First-principles data

At the HSE06 on r2SCAN geometries level, cobalt interstitial in amorphous GeO₂ (EF halfway between the valence and conduction band edges) (remark: not checked against measurements; a learned potential made the glass) shows a minimum-energy charge state q of 2 e.

According to RPBE on r2SCAN geometries, vacancy-assisted La migration in trinickel silicide (Pm-3m) (substituting for Ni, as a complex with a vacant Ni site) (remark: not checked against measurements; the host rearranges differently round the pair and the lone vacancy; in the lowest pair an atom of Si has filled the Ni vacancy and left its own site empty) has an impurity–vacancy binding energy (positive if attractive) of 2.07 eV.